With r2SCAN, we obtain for monoclinic C$_3$Nb$_2$Y$_2$ (C2/m, monoclinic) a ratio of absorption cross-section to particle volume for a small sphere suspended in water at wavelengths of 400 to 700 nm of 17 μm²/μm³ and a ratio of absorption cross-section to particle volume for a small sphere suspended in water at wavelengths of 700 to 1350 nm of 6.4 μm²/μm³.
Calculations on orthorhombic FeNZr$_3$ (Cmcm, orthorhombic) with r2SCAN yield an E$_{form}$ of -0.84 eV/atom.
Calculations on triclinic P$_2$Pd$_{13}$ (P$\bar{1}$, triclinic) with r2SCAN yield a density of states at the Fermi level of 0.43 per eV per atom.
Calculations on orthorhombic MgS$_4$TbTm (Imma, orthorhombic) with r2SCAN yield a conduction-band effective mass of 0.47 m0.
With r2SCAN+rVV10, we obtain for C8H17NSSi (P-1, No. 2) an energy above the ground-state hull of 181 meV per atom, a cohesive energy of 4.20 eV/atom and a calculated density of 1.16 g/cc.
Calculations on orthorhombic CsK$_3$Se$_2$ (Pmc2$_1$, orthorhombic) with r2SCAN+rVV10 yield a n(Cs 5p) per atom summed over filled states of 5.9, a centroid of the occupied Cs 5p PDOS (E$_{VBM}$ = 0) of -8.25 eV, a n(K 3p) per atom summed over filled states of 6.0, a centroid of the occupied K 3p PDOS (E$_{VBM}$ = 0) of -13.51 eV, a n(Se 4p) per atom summed over filled states of 5.4 and a centroid of the occupied Se 4p PDOS (E$_{VBM}$ = 0) of -0.39 eV.
Calculations on tetragonal HfPt$_7$Si$_2$ (I4/mmm, tetragonal) with r2SCAN yield an imaginary part of the interband dielectric function at 3 eV of 18 and an imaginary part of the interband dielectric function at 5 eV of 9.2.
Calculations on tetragonal MoO$_6$Ta$_2$ (P4$_2$/mnm, tetragonal) with r2SCAN+U yield a n(Ta 5d) per atom summed over filled states of 2.4, a centroid of the occupied Ta 5d PDOS (E$_{VBM}$ = 0) of -6.30 eV, a n(Mo 4d) per atom summed over filled states of 4.4, a centroid of the occupied Mo 4d PDOS (E$_{VBM}$ = 0) of -2.80 eV, a n(O 2p) per atom summed over filled states of 4.9 and a centroid of the occupied O 2p PDOS (E$_{VBM}$ = 0) of -5.26 eV.
Calculations on cubic copper vanadium selenide (Cu$_3$VSe$_4$) (P$\bar{4}$3m, cubic) with GW (G0W0 from r2SCAN) yield a quasiparticle weight at the valence band maximum of 0.71 and a Z$_{CBM}$ of 0.68.
Calculations on rhombohedral rubidium hexafluorobromate (RbBrF$_6$) (R$\bar{3}$m, rhombohedral) with r2SCAN yield a conduction-band effective mass of 5.50 m0.
Calculations on rhombohedral SSe$_2$Ti$_2$ (R$\bar{3}$m, rhombohedral) with r2SCAN+rVV10 yield an average Ti Bader charge of 1.61 e, an average Se Bader charge of -0.85 e and an average S Bader charge of -1.53 e.
With r2SCAN, we obtain for orthorhombic B$_{24}$Be$_2$C (C222, orthorhombic) a mean atoms-in-molecules (AIM) basin volume for Be of 1.9 Å^3, a mean atoms-in-molecules (AIM) basin volume for B of 7.3 Å^3 and a mean atoms-in-molecules (AIM) basin volume for C of 13.5 Å^3.
Calculations on C12H14CoN4O6 (P-1) with r2SCAN+rVV10 yield a magnetization of 0.10 T.
Calculations on orthorhombic IrPtZn$_6$ (Pmm2, orthorhombic) with r2SCAN yield a n(Ir 5d) per atom summed over filled states of 8.6, an Ir 5d-band center vs. E$_F$ (occupied states) of -2.71 eV, a n(Pt 5d) per atom summed over filled states of 9.4, a Pt 5d-band center vs. E$_F$ (occupied states) of -3.75 eV, a n(Zn 3d) per atom summed over filled states of 10 and a Zn 3d-band center vs. E$_F$ (occupied states) of -7.71 eV.
With r2SCAN shifted to the HSE06 gap + SOC, we obtain for Li8PoO6 (R-3) a direct absorption onset at α = 1 μm⁻¹ of 3.73 eV, a calculated energy difference ΔE (absorption onset minus band gap) of 0.15 eV, a direct absorption onset at α = 10 μm⁻¹ of 3.73 eV, an α$_{direct}$ at λ = 589 nm of 0.00 per μm and an ideal PCE at 0.5 μm absorber thickness (direct transitions only) of 0.5 %.
Calculations on Sb-121 Mossbauer data on orthorhombic Hf$_2$O$_{13}$Pb$_4$Sb$_2$ (Imm2, orthorhombic) with r2SCAN yield a Sb isomer shift δ (vs. InSb) of 8.44 mm/s, a quadrupole coupling eQV_zz at the Sb site of -3.44 mm/s, an antimony electric field gradient (V$_{zz}$) of 7.84 ×10²¹ V/m² and a quadrupole asymmetry parameter for antimony of 0.12.